Simulation summary

At the PBEsol level, AgAl4 (I4/mmm) shows a ρλ along the c-axis of 10.62 10⁻¹⁶ Ω m².